Calculations on a Ga atom (with a share of the trapped electrons; neighbours O at 1.90, 1.94 and 1.95 Å; H at 2.07 Å; nearest metal Ga at 2.57 Å; 1.61 Å from the defect) at an O vacancy holding one H (charge -1; as H on metal; the missing O was bonded to 3 Ga; nearest metals Ga at 1.6 Å, Ga at 1.7 Å, Ga at 2.2 Å, Ga at 3.2 Å and Ga at 3.3 Å) in a-Ga-Zn-O (cation ratio Ga:Zn = 5:1) with r²SCAN (remark: such values missed their lab check; a learned potential made the glass; metals trap two of the electrons) yield a ⁷¹Ga NMR quadrupolar coupling parameter C_Q of -20.8 MHz and an asymmetry parameter of the nuclear quadrupole interaction of 0.85.

Calculations on a Ga atom (bonded to 4 O; 3.66 Å from the defect) at an O vacancy (charge +2; the missing O was bonded to 3 Ga; nearest metals Ga at 1.6 Å, Ga at 2.4 Å, Ga at 3.1 Å, In at 3.3 Å and Ga at 3.6 Å) in a-In-Ga-O (cation ratio In:Ga = 1:5) with HSE06 on r²SCAN geometries (remark: such values missed their lab check; a learned potential made the glass; includes a lasting rearrangement of the glass; the sign means little, as η is near 1) yield a ⁷¹Ga NMR quadrupolar coupling parameter C_Q of -14.4 MHz.

Calculations on a Ga atom (bonded to 6 O; 4.00 Å from the defect) at an O vacancy holding one H (charge -1; as H on metal; the missing O was bonded to 3 Ga; nearest metals Ga at 1.7 Å, Ga at 1.7 Å, Ga at 2.0 Å, Ga at 3.3 Å and Ga at 3.3 Å) in amorphous Ga2O3 with r²SCAN (remark: such values missed their lab check; a learned potential made the glass; metals trap two of the electrons) yield a ⁷¹Ga NMR quadrupolar coupling parameter C_Q of 19.8 MHz and an asymmetry parameter of the nuclear quadrupole interaction of 0.86.

Calculations on a Ga atom (bonded to 4 O at 1.78 to 1.91 Å) in a-Ga-Zn-O (cation ratio Ga:Zn = 2:1) (non-defective cell, melt-quench realization 7) with r²SCAN (remark: such values missed their lab check; a learned potential made the glass) yield a ⁷¹Ga NMR quadrupolar coupling parameter C_Q of 20.7 MHz and an asymmetry parameter of the nuclear quadrupole interaction of 0.74.

Calculations on a Ga atom (bonded to 5 O at 1.87 to 2.01 Å) in a-In–Ga–Zn–O with cation ratio In:Ga:Zn = 1:4:1 (non-defective cell, melt-quench realization 5) with HSE06 on r²SCAN geometries (remark: such values missed their lab check; a learned potential made the glass) yield a ⁷¹Ga NMR quadrupolar coupling parameter C_Q of -14.3 MHz.